DFT results

an isolated pair of neutral Mo and Pd atoms, lowest electronic state found, relative to the separate atoms by scalar-relativistic ωB97M-V (remark: not checked against measurements) → energy relative to the separated atoms at R = 0.7 Å 938.4 eV, energy relative to the separated atoms at R = 0.8 Å 547.0 eV, energy relative to the separated atoms at R = 0.9 Å 321.8 eV, energy relative to the separated atoms at R = 1 Å 194.0 eV, energy relative to the separated atoms at R = 1.1 Å 119.4 eV, energy relative to the separated atoms at R = 1.2 Å 73.91 eV
Ge + I system (two neutral atoms in free space), lowest electronic state found, relative to the separate atoms by scalar-relativistic ωB97M-V (remark: not checked against measurements) → energy relative to the separated atoms at R = 2.2 Å -2.177 eV
Rb + In system (two neutral atoms in free space), lowest electronic state found, relative to the separate atoms by scalar-relativistic Hartree-Fock (remark: not checked against measurements) → energy relative to the separated atoms at R = 2.2 Å 4.128 eV, energy relative to the separated atoms at R = 2.4 Å 2.309 eV, energy relative to the separated atoms at R = 2.6 Å 1.265 eV, energy relative to the separated atoms at R = 2.8 Å 0.677 eV, energy relative to the separated atoms at R = 3 Å 0.370 eV
Hf + Au system (two neutral atoms in free space), lowest electronic state found, relative to the separate atoms by scalar-relativistic LDA (remark: not checked against measurements) → energy relative to the separated atoms at R = 1 Å 293.9 eV